Computed values

We ran HSE06-D3(BJ)//r2SCAN+rVV10 on the reaction Ru(tmm)(CO)3 → Ru(tmm)(CO)2* + CO (Ru(tmm)(CO)3 = tricarbonyl(trimethylenemethane)ruthenium) at a full inhibitor layer of trimethoxy(propyl)silane (bound by Si(nPr)(OMe)3 + H* → SiC5H13O2* + CH4O; 2.8 per nm²), less one molecule per cell, on amorphous SiO2 with 4.1 OH/nm² (cell footprint 1.45 nm²) (remark: not checked against measurements; an unconfirmed saddle; one patch of a glass that a learned potential made; the slab has a lower form) and found that its transition-state energy relative to the separated reactants is 1.14 eV, its reaction barrier from the adsorbed state is 1.99 eV and its ETS(inhibited) − ETS(uninhibited), each at its best site is 0.20 eV. We ran CCSD(T)//ωB97X-D3(BJ) on CoCl2 + H2 → CoH2Cl2 (gas phase, oxidative addition) (remark: the same calculation in ωB97M-V missed its lab check on transition metals' reaction enthalpies; a species has a lower, rearranged form; a species is a high-lying doublet, not what would really form) and found that its enthalpy change from reactants to products at 298 K is 152.5 kJ mol⁻¹. We ran ωB97X-D3(BJ) on gaseous In(NEtMe)3⁺ (doublet, cation of: tris(ethylmethylamido)indium) and found that its Hirshfeld charge on In is 0.69 e, its least positive Hirshfeld charge on one ethylmethylamido ligand is -0.05 e, its most positive Hirshfeld charge on one ethylmethylamido ligand is 0.40 e, its spin population (Hirshfeld) of the indium atom is 0.01, its lowest Hirshfeld spin population on one ethylmethylamido ligand is 0.01 and its highest Hirshfeld spin population on one ethylmethylamido ligand is 0.97. We ran ωB97X-D3(BJ) on gaseous iBu⁻ (singlet, anion of: isobutyl radical) and found that its shortest C–C bond length is 1.525 Å, its longest bond distance R(C–C) is 1.535 Å, its length of the shortest C-H bond is 1.105 Å and its longest C–H bond length is 1.127 Å. When an O atom (bonded to 3 In and 1 Zn; 2.91 Å from the defect) at an O vacancy holding one H (charge +1; as H on metal; the missing O was bonded to 4 In; nearest metals In at 2.2 Å, In at 2.3 Å, In at 2.5 Å, In at 2.7 Å and Zn at 2.9 Å) in amorphous In-Zn-O with In:Zn = 5:1 is calculated with r2SCAN (remark: not checked against measurements; a learned potential made the glass; without the cell's charged background, about 0.2 eV higher per unit of positive charge; with the core hole its sign may differ), the O 1s BE shift (initial state only) vs. mean O BE of the defect-free film is 0.00 eV and the O 1s binding energy shift in the initial-state approximation, relative to the same atom without the defect is 0.02 eV. We ran rev-vdW-DF2//r2SCAN+rVV10 on the reaction Al(acnac)2* + F* → Al vacancy + AlF(acnac)2(g) (acnac = 4-iminopent-2-en-2-olate) at a top Al atom (originally bonded to 3 O and 3 F) on fluorinated α-Al2O3(0001), with 15.3 F per nm² (1.37 nm² cell) (remark: not checked against measurements; a state may be metastable; crowded by its periodic images) and found that its etch product desorption energy is 1.99 eV. When Hf0.5Zr0.5O2 in the tetragonal P42/nmc structure with Cd replacing 6.25% of the cations, charge-balanced by vacancies on 3.12% of the O sites (stress-free, Hf15Zr15Cd2O62 SQS supercell, one configuration) is calculated with r2SCAN+rVV10 (remark: this method missed its lab check; the tetragonal cell is distorted, and is tetragonal only on average), the total energy relative to the ferroelectric orthorhombic phase (Pca21) is -6.6 meV per formula unit. We ran RPBE//rev-vdW-DF2 on an adlayer of NH on Al/Co-terminated CoAl(110) (0.91 nm² cell) (remark: not checked against measurements; the surface itself rearranges) and found that its adsorbate formation energy averaged over the layer, 13.2 nm⁻², with chemical potentials set by NH3(g) and H2(g) is 0.53 eV. We ran r2SCAN + T-matrix and Boltzmann transport on the Ag_{Si} defect in 3C-SiC (neutral charge state, spin moment 3 μB, defect density 1×10²⁰ cm⁻³) (remark: this method missed its lab check; leaves out scattering by the defect's spin or reorientation; may not be converged in the phonon mesh) and found that its lattice contribution to the thermal conductivity at 200 K is 265 W/m·K, its lattice contribution to the thermal conductivity at 400 K is 167 W/m·K and its lattice contribution to the thermal conductivity at 600 K is 123 W/m·K. When the reaction O-H* + MoO2Cl2 → O-MoOCl2(OH)* on amorphous InGaZnO4 with 6.9 OH/nm² (cell footprint 1.16 nm²) is calculated with r2SCAN+rVV10 (remark: not checked against measurements; one patch of a glass that a learned potential made; the slab has a lower form), the E(adsorbed products) − E(separated reactants), with the surface annealed is -1.70 eV. When Sm-doped polar orthorhombic HfO2 (Pca2₁) with Sm on 6.25% of cation sites and charge-compensating vacancies on 1.56% of O sites (zero stress, single Hf30Sm2O63 SQS cell, homogeneous polarization switching with polar and spacer layers interchanged) is calculated with r2SCAN+rVV10 (remark: not checked against measurements; another path to the same state is lower), the ferroelectric switching energy barrier is 90.5 meV per formula unit. We ran RPBE//r2SCAN+rVV10 on the reaction HCl(g) → Cl(surface) + 1/2 H2(g) on Cl-covered Al(110) at a coverage of 6.7 Cl atoms/nm², starting from the clean surface (simulation cell with a 0.90 nm² cross-section parallel to the surface) (remark: r2SCAN+rVV10 missed its lab check) and found that its average reaction energy from zero to this coverage is -1.10 eV.